DFT results

* trigonal WVS3Se (space group P3m1), uniaxially strained by +3% along [11-20]: PBE+D3(BJ) avg. transverse strain ε_T -0.571 %
* rhombohedral ordered Ge0.2Si0.8 (space group R3m), uniaxially strained by +1% along [0001]: PBEsol avg. transverse strain ε_T -0.177 %
* tetragonal ordered In0.5Al0.5P (space group P-4m2), uniaxially strained by +1.6% along [001]: PBEsol avg. transverse strain ε_T -0.545 %
* hexagonal TiSiC2 (space group P63mc), uniaxially strained by -0.8% along [0001]: PBEsol avg. transverse strain ε_T 0.224 %
* hexagonal Na2Sr2CS (space group P-6), uniaxially strained by -1.5% along [0001]: PBEsol avg. transverse strain ε_T 0.505 %
* Fe6SnGe2Si3 (space group P3m1), +2.4% uniaxial strain along [0001]: PBEsol avg. transverse strain ε_T -0.525 %
* rhombohedral CsBrF6 (cesium hexafluorobromate) (space group R-3), uniaxially strained by -0.75% along [0001]: PBEsol avg. transverse strain ε_T 0.278 %
* tetragonal CoAgAl (space group I4mm), uniaxially strained by -0.8% along [001]: PBE avg. transverse strain ε_T 0.299 %